DFT results

La2ZrN2Se2 in I4/mmm was studied in DFT-r2SCAN, where its nearest neighbours (Zr–N) equals 2.15 Å, its nearest neighbours (Zr–Se) equals 2.75 Å and its nearest neighbours (La–N) equals 2.77 Å.

TaTlFr2O4 in Imm2 was studied in r2SCAN+rVV10, where its nearest neighbours (Ta–O) equals 1.84 Å, its nearest neighbours (Tl–O) equals 2.40 Å and its nearest neighbours (Fr–O) equals 2.96 Å.

TlHg2UBr6 in Fm-3m was studied in r2SCAN+U, where its nearest neighbours (U–Br) equals 2.69 Å, its nearest neighbours (Tl–Br) equals 3.26 Å and its nearest neighbours (Hg–Br) equals 4.21 Å.

Within DFT-r2SCAN, SrCa8Ag2 in C2/m is found to have a nearest neighbours (Ca–Ag) of 3.02 Å and a nearest neighbours (Sr–Ca) of 3.82 Å.

Within r2SCAN+U, SrMnTiP3O12 in Cc is found to have a nearest neighbours (P–O) of 1.51 Å, a nearest neighbours (Mn–O) of 1.86 Å, a nearest neighbours (Ti–O) of 1.88 Å and a nearest neighbours (Sr–O) of 2.51 Å.

Within DFT-r2SCAN, Bi4Pd15Y in P4/mmm is found to have a nearest neighbours (Pd–Pd) of 2.86 Å, a nearest neighbours (Pd–Bi) of 2.87 Å and a nearest neighbours (Y–Pd) of 2.90 Å.

Within DFT-r2SCAN, Al4AgLa2Ge3 in P-4m2 is found to have a nearest neighbours (Al–Ge) of 2.59 Å, a nearest neighbours (Ag–Al) of 2.60 Å and a nearest neighbours (La–Al) of 3.31 Å.

Cs4H4Te2O10·10H2O in P-1 was studied in DFT-r2SCAN, where its nearest neighbours (H–O) equals 0.97 Å, its nearest neighbours (Te–O) equals 1.86 Å and its nearest neighbours (Cs–O) equals 2.95 Å.

Within r2SCAN+U, MoMgF6 in P-31c is found to have a nearest neighbours (Mo–F) of 1.97 Å and a nearest neighbours (Mg–F) of 1.99 Å.

InAgYLa in F-43m was studied in DFT-r2SCAN, where its nearest neighbours (La–Ag) equals 3.30 Å, its nearest neighbours (La–In) equals 3.30 Å and its nearest neighbours (Y–Ag) equals 3.30 Å.

Ca2Ga3Al in Cm was studied in DFT-r2SCAN, where its nearest neighbours (Ga–Al) equals 2.63 Å, its nearest neighbours (Ga–Ga) equals 2.63 Å and its nearest neighbours (Ca–Ga) equals 3.06 Å.

Within r2SCAN+U, Mn2K2O3 in P21/c is found to have a nearest neighbours (Mn–O) of 2.00 Å and a nearest neighbours (K–O) of 2.65 Å.

Within r2SCAN+rVV10, MnYRbSe3 in Cmcm is found to have a nearest neighbours (Mn–Se) of 2.48 Å, a nearest neighbours (Y–Se) of 2.87 Å and a nearest neighbours (Rb–Se) of 3.44 Å.

Ga4Zn3Ca2Si in P-4m2 was studied in DFT-r2SCAN, where its nearest neighbours (Zn–Ga) equals 2.44 Å, its nearest neighbours (Ga–Si) equals 2.56 Å and its nearest neighbours (Ca–Zn) equals 3.15 Å.

Within DFT-r2SCAN, ZnPdYSi2 in I-4m2 is found to have a nearest neighbours (Si–Si) of 2.32 Å, a nearest neighbours (Pd–Si) of 2.47 Å, a nearest neighbours (Zn–Si) of 2.47 Å and a nearest neighbours (Y–Si) of 3.08 Å.

Ba4O3F in Pm-3m was studied in DFT-r2SCAN, where its nearest neighbours (Ba–F) equals 2.76 Å and its nearest neighbours (Ba–O) equals 2.76 Å.